α-cristobalite SiO₂(101) with 4.9 single Si-OH groups per nm², reaction O-Hf(NEt2)3* + NH3 → O-Hf(NH2)(NEt2)2* + HNEt2 (co-reactant's ligand exchange; following O-H* + Hf(NEt2)4 → O-Hf(NEt2)3* + HNEt2; the grafted Hf is bonded to one O and one OH of the surface), surface cell area 1.63 nm² by transition-state theory on r²SCAN+rVV10 (remark: this method missed its lab check on barriers; a higher saddle may lie on the way; a lower path may exist) → log10 of the rate in s⁻¹ per unoccupied site for gas-phase reactant at 1 Torr crossing the barrier at 100 °C -3.2, log10 of the rate in s⁻¹ per unoccupied site for gas-phase reactant at 1 Torr crossing the barrier at 200 °C -2.2, log10 of the rate in s⁻¹ per unoccupied site for gas-phase reactant at 1 Torr crossing the barrier at 300 °C -1.4, log10 of the rate in s⁻¹ per unoccupied site for gas-phase reactant at 1 Torr crossing the barrier at 400 °C -0.9, log₁₀ of the first-order rate constant for reaction from the adsorbed state, in s⁻¹, at 100 °C -1.5, log₁₀ of the first-order rate constant for reaction from the adsorbed state, in s⁻¹, at 200 °C 1.5
Cl-covered Si(110), reaction GeH4(g) + Cl* → GeH3* + HCl(g) (exchange with a surface group; the two bonds swap partners) at a surface Si atom, 1.25 nm² cell by transition-state theory on rev-vdW-DF2//r²SCAN+rVV10 (remark: not checked against measurements; includes the strain of a crowded layer) → log10 of the rate in s⁻¹ per unoccupied site for gas-phase reactant at 1 Torr crossing the barrier at 400 °C -21.3, log10 of the rate in s⁻¹ per unoccupied site for gas-phase reactant at 1 Torr crossing the barrier at 600 °C -15.8, log10 of the rate in s⁻¹ per unoccupied site for gas-phase reactant at 1 Torr crossing the barrier at 800 °C -12.3, log10 of the rate in s⁻¹ per unoccupied site for gas-phase reactant at 1 Torr crossing the barrier at 1000 °C -9.8
otherwise hydrogen-terminated Si(110) surface, reaction Si2H6(g) → SiH3* + SiH3* (dissociative adsorption) at two bonded surface atoms (bare Ge and bare Ge), surface cell area 1.25 nm² by transition-state theory on HSE06-D3(BJ)//r²SCAN+rVV10 (remark: r2SCAN+rVV10 missed its lab check on barriers) → log10 of the rate in s⁻¹ per unoccupied site for gas-phase reactant at 1 Torr crossing the barrier at 400 °C -0.2, log10 of the rate in s⁻¹ per unoccupied site for gas-phase reactant at 1 Torr crossing the barrier at 600 °C 0.2, log10 of the rate in s⁻¹ per unoccupied site for gas-phase reactant at 1 Torr crossing the barrier at 800 °C 0.6, log10 of the rate in s⁻¹ per unoccupied site for gas-phase reactant at 1 Torr crossing the barrier at 1000 °C 0.8, log₁₀ of the first-order rate constant for reaction from the adsorbed state, in s⁻¹, at 400 °C 6.2, log₁₀ of the first-order rate constant for reaction from the adsorbed state, in s⁻¹, at 600 °C 7.5